Within DFT-PBEsol, KCaBiI6 (P312) is found to have an E_f of -1.27 eV per atom.